When the band of the scissor of CH2 bonded to C and Ir (mixed with the bend of CH bonded to two C and Ru; one mode per cell) at the reacting site after the step Ru(EtCp)2 → C14H17Ru* + H* (Ru(EtCp)2 dissociates at a C-H bond of an ethyl's CH3) on bare Ir(111) (1.0 nm² cell) is calculated with r²SCAN+rVV10 (remark: such values missed their lab check in r2SCAN+rVV10; the product may have lower forms), the vibrational frequency in the harmonic approximation is 1415 1/cm.
When the reaction Zr(CH3CH(CH2)CH3)F3* + H* → ZrF3* + CH3CH(CH3)CH3* on Al-terminated D023-ZrAl3(110) is calculated with rev-vdW-DF2, the d$_{TS}$(Zr-C), breaking bond is 2.41 angstrom, the d$_{TS}$(C-H), forming bond is 1.61 angstrom, the absolute value of the transition-state imaginary frequency, frozen slab is 922 1/cm, the net adsorbate charge at the transition state from Bader analysis is -1.16 e and the zero-point energy correction to the forward activation energy is -0.03 eV.
We ran rev-vdW-DF2 on the band of the O-C stretch of CH2 bonded to C and O (mixed with the rock of CH3 bonded to C; the 2nd highest in wavenumber of 3 such; one mode per cell) at the reacting site after the step O-H* + Hf(OEt)4 → O-Hf(OEt)3* + EtOH on alpha-cristobalite SiO$_{2}$ (101) surface carrying 4.9 × 10¹⁴ single silanols/cm² (A$_{cell}$ = 1.6 nm²) (remark: the product may have lower forms) and found that its average bond length for the stretching mode is 1.421 angstrom.
When Sc on Hf's site next to Ti on Hf's site in monoclinic HfO2 [P21/c] (charge 0, spin 1/2, about C1 symmetry, nucleus: Sc with 7 O at 2.12 to 2.32 Å, part of the defect, 2.19 Å from the atom with the most spin) is calculated with r²SCAN on HSE06 geometries (remark: not checked against measurements; a lower, rearranged state exists), the e²qQ/h of ⁴⁵Sc is 14.6 MHz.
When gaseous TiI3 (name: titanium triiodide) is calculated with G0W0@ωB97X-D3(BJ)//ωB97X-D3(BJ) (remark: not checked against measurements), the binding energy of occupied level 1 counted down from the HOMO, degenerate levels counted once is 9.3 eV, the binding energy of occupied level 2 counted down from the HOMO, degenerate levels counted once is 9.7 eV, the binding energy of occupied level 3 counted down from the HOMO, degenerate levels counted once is 10.4 eV, the binding energy of occupied level 4 counted down from the HOMO, degenerate levels counted once is 10.6 eV, the binding energy of occupied level 5 counted down from the HOMO, degenerate levels counted once is 11.1 eV and the binding energy of occupied level 6 counted down from the HOMO, degenerate levels counted once is 11.1 eV.
When Sn on the Al site ($\mathrm{Sn_{Al}}$) in InAlP$_{2}$ [P$\bar{4}$m2] is calculated with r²SCAN with HSE06 band edges (remark: a further charge may be stable; this method missed its lab check), the highest stable charge q is 1 e and the minimum stable charge state is 0.00 e.
We ran optB88-vdW//rev-vdW-DF2 on cyclo[CH(SiH3)CHCHCHCH] adsorbed on Si-terminated HfSi(210) (axes b < c < a) (remark: the same calculation in rev-vdW-DF2 missed its lab check on binding energies) and found that its harmonic Gibbs free energy of adsorption at 10 Pa and 200 °C is -0.47 eV, its harmonic Gibbs free energy of adsorption at 10 Pa and 300 °C is -0.17 eV and its harmonic Gibbs free energy of adsorption at 10 Pa and 400 °C is 0.12 eV.
We ran HSE06 on r²SCAN geometries on an O atom (bonded to 2 Ga and 1 Zn; 3.10 Å from the defect) at an O vacancy (charge 0; the missing O was bonded to 2 Ga and 1 Zn; nearest metals Ga at 1.6 Å, Zn at 1.7 Å, Ga at 2.2 Å, Ga at 2.6 Å and In at 3.3 Å) in amorphous In-Ga-Zn-O (In:Ga:Zn = 1:4:1) (remark: such values missed their lab check; a learned potential made the glass) and found that its nuclear quadrupole coupling constant C_Q of ¹⁷O is 5.89 MHz.